DFT results

With GGA-PBEsol, we obtain for RbPtO$_6$I in P312 (ε$_{biax}$ = +1.6% in the (11$\bar{2}$0) plane) an E$_{strained}$ − E$_{unstrained}$ of 2.381 meV/atom and a mean in-plane stress σ$_∥$ (positive = tensile) of 1.423 GPa.
Calculations on ordered Cd$_{0.4}$Hg$_{0.4}$Zn$_{0.2}$S in R3m (ε$_{biax}$ = -0.75% in the (0001) plane) with Stillinger-Weber (force field) yield an E$_{strained}$ − E$_{unstrained}$ of 1.138 meV/atom and a mean in-plane stress σ$_∥$ (positive = tensile) of -1.032 GPa.
With r²SCAN, we obtain for Ba$_2$SrH$_3$O$_3$Br$_3$ in R3 (uniaxial [11$\bar{2}$0] strain of +2%) an E$_{strained}$ − E$_{unstrained}$ of 0.979 meV/atom and a uniaxial stress σ (positive in tension) of 0.753 GPa.
With r²SCAN, we obtain for zinc-blende cadmium telluride in F$\bar{4}$3m (uniaxial [110] strain of -0.8%) an E$_{strained}$ − E$_{unstrained}$ of 0.283 meV/atom and a uniaxial stress σ (positive in tension) of -0.321 GPa.
Calculations on ordered ZnSe$_{0.5}$Te$_{0.5}$ in P$\bar{4}$m2 (uniaxial [001] strain of +0.5%) with r²SCAN+D3(BJ) yield an E$_{strained}$ − E$_{unstrained}$ of 0.102 meV/atom and a uniaxial stress σ (positive in tension) of 0.211 GPa.
With GGA-PBEsol, we obtain for zinc-blende cadmium selenide in F$\bar{4}$3m (ε$_{biax}$ = -1% in the (110) plane) an E$_{strained}$ − E$_{unstrained}$ of 1.343 meV/atom and a mean in-plane stress σ$_∥$ (positive = tensile) of -0.763 GPa.
With GGA-PBEsol, we obtain for magnesium orthosilicate in P$\bar{3}$m1 (under biaxial strain of +3% in the (0001) plane, other dimensions fixed) an E$_{strained}$ − E$_{unstrained}$ of 13.79 meV/atom and a mean in-plane stress σ$_∥$ (positive = tensile) of 6.540 GPa.
With MACE-MPA-0 (machine-learned potential), we obtain for KB$_3$S$_5$ in P1 (uniaxial [010] strain of +1.2%) an E$_{strained}$ − E$_{unstrained}$ of 1.046 meV/atom and a uniaxial stress σ (positive in tension) of 1.296 GPa.
Calculations on rock-salt titanium nitride in Fm$\bar{3}$m (ε$_{biax}$ = +0.5% in the (001) plane) with GFN1-xTB (tight binding) yield an E$_{strained}$ − E$_{unstrained}$ of 0.729 meV/atom and a mean in-plane stress σ$_∥$ (positive = tensile) of 1.931 GPa.
With r²SCAN+rVV10, we obtain for alpha-Bi2SeO5 in Aem2 (+4.5% biaxial strain in the (001) plane) an E$_{strained}$ − E$_{unstrained}$ of 14.49 meV/atom and a mean in-plane stress σ$_∥$ (positive = tensile) of 2.799 GPa.
Calculations on NbGaF6 in P312 (-0.8% biaxial strain in the (0001) plane) with rMS-RPBEl yield an E$_{strained}$ − E$_{unstrained}$ of 0.494 meV/atom and a mean in-plane stress σ$_∥$ (positive = tensile) of -0.168 GPa.
With MEAM (force field), we obtain for Pt2Mo-type VNi2 in Immm (-0.8% biaxial strain in the (001) plane) (remark: doubtful: it relaxed to a cell whose proportions differ from the given one's by over 8%) an E$_{strained}$ − E$_{unstrained}$ of 1.796 meV/atom and a mean in-plane stress σ$_∥$ (positive = tensile) of -2.980 GPa.
Calculations on carbon dioxide in C2 (ε$_{biax}$ = -1% in the (001) plane) with optB88-vdW yield an E$_{strained}$ − E$_{unstrained}$ of 1.605 meV/atom and a mean in-plane stress σ$_∥$ (positive = tensile) of -2.778 GPa.
With r²SCAN+D3(BJ), we obtain for InGaTe$_3$ in Cmc2$_1$ (uniaxial [100] strain of +4.5%) an E$_{strained}$ − E$_{unstrained}$ of 10.63 meV/atom and a uniaxial stress σ (positive in tension) of 2.236 GPa.
Calculations on SrLi$_2$GeS$_2$Se$_2$ in C2 (under biaxial strain of +2% in the (001) plane, other dimensions fixed) with r²SCAN yield an E$_{strained}$ − E$_{unstrained}$ of 5.540 meV/atom and a mean in-plane stress σ$_∥$ (positive = tensile) of 1.870 GPa.
With MACE-MPA-0 (machine-learned potential), we obtain for V2B3 in Cmcm (-2% biaxial strain in the (001) plane) an E$_{strained}$ − E$_{unstrained}$ of 16.59 meV/atom and a mean in-plane stress σ$_∥$ (positive = tensile) of -16.50 GPa.
With r²SCAN, we obtain for alpha-Ga2O3 in R-3c (+1% biaxial strain in the (10-10) plane) an E$_{strained}$ − E$_{unstrained}$ of 2.202 meV/atom and a mean in-plane stress σ$_∥$ (positive = tensile) of 3.802 GPa.
With GGA-PBEsol, we obtain for monoclinic AlNbO4 in C2/m (+1% biaxial strain in the (001) plane) an E$_{strained}$ − E$_{unstrained}$ of 2.763 meV/atom and a mean in-plane stress σ$_∥$ (positive = tensile) of 3.702 GPa.
Calculations on ordered Mg$_{0.5}$Zn$_{0.5}$S$_{0.25}$Se$_{0.75}$ in P3m1 (uniaxial [11$\bar{2}$0] strain of +1%) with GGA-PBEsol yield an E$_{strained}$ − E$_{unstrained}$ of 0.406 meV/atom and a uniaxial stress σ (positive in tension) of 0.555 GPa.
Calculations on Zr3TiO8 in P-43m (+0.8% biaxial strain in the (001) plane) with SevenNet-l3i5 (machine-learned potential) yield an E$_{strained}$ − E$_{unstrained}$ of 1.564 meV/atom and a mean in-plane stress σ$_∥$ (positive = tensile) of 2.751 GPa.
Calculations on C49 titanium disilicide in Cmcm (ε$_{biax}$ = +2% in the (100) plane) with SevenNet-0 (machine-learned potential) yield an E$_{strained}$ − E$_{unstrained}$ of 5.217 meV/atom and a mean in-plane stress σ$_∥$ (positive = tensile) of 2.744 GPa.
With GGA-PBEsol, we obtain for Ti2Pt2GeSi in P-4m2 (+2.4% biaxial strain in the (001) plane, other dimensions held) an E$_{strained}$ − E$_{unstrained}$ of 20.60 meV/atom and a mean in-plane stress σ$_∥$ (positive = tensile) of 8.109 GPa.
With LDA, we obtain for TaMnIrAl in F$\bar{4}$3m (+1.5% strain along the [111] axis, no transverse cell relaxation) an E$_{strained}$ − E$_{unstrained}$ of 4.052 meV/atom and a uniaxial stress σ (positive in tension) of 6.263 GPa.
With WC, we obtain for ordered Sn$_{0.5}$Si$_{0.5}$O$_2$ in Cmmm (under biaxial strain of +3% in the (010) plane, other dimensions fixed) an E$_{strained}$ − E$_{unstrained}$ of 37.08 meV/atom and a mean in-plane stress σ$_∥$ (positive = tensile) of 18.03 GPa.
Calculations on ZrP2O6F2 in P-3m1 (+3% biaxial strain in the (0001) plane) with r²SCAN+D3(BJ) yield an E$_{strained}$ − E$_{unstrained}$ of 14.22 meV/atom and a mean in-plane stress σ$_∥$ (positive = tensile) of 5.764 GPa.
With GFN1-xTB (tight binding), we obtain for Al5P2As2Bi in R3m (-1.5% biaxial strain in the (0001) plane) an E$_{strained}$ − E$_{unstrained}$ of 3.830 meV/atom and a mean in-plane stress σ$_∥$ (positive = tensile) of -1.585 GPa.
Calculations on YSeI in Pmmn (ε$_{biax}$ = -1% in the (001) plane) with rVV10 yield an E$_{strained}$ − E$_{unstrained}$ of 1.763 meV/atom and a mean in-plane stress σ$_∥$ (positive = tensile) of -0.789 GPa.
With optB88-vdW, we obtain for Li3Tl2Br5 in C2/m (+1% biaxial strain in the (001) plane) an E$_{strained}$ − E$_{unstrained}$ of 0.674 meV/atom and a mean in-plane stress σ$_∥$ (positive = tensile) of 0.377 GPa.
Calculations on Al4PAs3 in R3m (-1% biaxial strain in the (0001) plane) with r²SCAN yield an E$_{strained}$ − E$_{unstrained}$ of 2.571 meV/atom and a mean in-plane stress σ$_∥$ (positive = tensile) of -1.869 GPa.
With PET-MAD-S 1.6 (machine-learned potential), we obtain for InAl3PAs3 in Pmm2 (-2% uniaxial strain along [010]) an E$_{strained}$ − E$_{unstrained}$ of 2.984 meV/atom and a uniaxial stress σ (positive in tension) of -2.053 GPa.
With optB88-vdW, we obtain for Ag$_2$AsS$_3$ in Imm2 (ε$_{biax}$ = -4.5% in the (100) plane) (remark: doubtful) an E$_{strained}$ − E$_{unstrained}$ of 16.05 meV/atom.
Calculations on LiLa$_2$CuO$_2$S$_2$ in P$\bar{4}$m2 (ε$_{biax}$ = -0.8% in the (100) plane) with PBEsol+D3 yield an E$_{strained}$ − E$_{unstrained}$ of 1.157 meV/atom and a mean in-plane stress σ$_∥$ (positive = tensile) of -1.449 GPa.